Calculated properties

crystal  system  method  remark  result
β-Si3N4(10-10) with 4.5 NH2 and 4.5 NH per nm²  band of the N-H stretch of weakly hydrogen-bonded NH bonded to two Si (3 modes per cell) at the reacting site after the step N-H* + HfCl4 → N-HfCl3* + HCl, 1.3 nm² cell  rev-vdW-DF2  the product may have lower forms  d_avg of the bonds involved in the stretching mode 1.024 Å
Si(100)-(2×1)-H phase with all dimers doubly occupied as H–Si–Si–H  band of the O-C stretch of CH3 bonded to O (mixed with the Si-O stretch of O bonded to C and Si; 2 modes per cell) at the reacting site after the step Si-H* + SiPh(OMe)3 → Si-SiPh(OMe)2* + MeOH, slab model with a cell area of 1.2 nm²  r2SCAN+rVV10  the product may have lower forms  d_avg of the bonds involved in the stretching mode 1.423 Å; Cartesian force constant of the bonded pair projected onto the bond axis 20.4 eV/Å²; weight of the assigned motion in the band 73 %